| compound | symmetry | system | method | remark | ¹⁷O Fermi contact term [MHz] | axial component of the ¹⁷O hyperfine tensor, (A∥ − A_iso)/2 [MHz] |
|---|---|---|---|---|---|---|
| hexagonal La2O3 | P-3m1 | Ni on La's site, charge -1, spin 1, about C3v symmetry, nucleus: O with 1 Ni at 2.00 Å and 3 La at 2.33 Å, 2.0 Å from the atom with the most spin | r2SCAN on HSE06 geometries | in a test radical the isotropic part was over 25% off the all-electron value | -20.1 | -7.70 |